First-principles data

According to HSE06 on r²SCAN geometries, a Zn atom (bonded to 4 O; 2.98 Å from the defect) at an O vacancy holding two H (charge +2; as one H on metal and a hydroxyl; the missing O was bonded to 2 In and 1 Zn; nearest metals In at 2.0 Å, Zn at 2.5 Å, Zn at 2.8 Å, Zn at 3.7 Å and Ga at 4.0 Å) in low-density a-InGaZnO$_4$ model with ρ = 4.75 g·cm⁻³ (remark: such values missed their lab check; a learned potential made the glass; includes a lasting rearrangement of the glass) has a zinc-67 quadrupolar coupling C_Q of 20.4 MHz.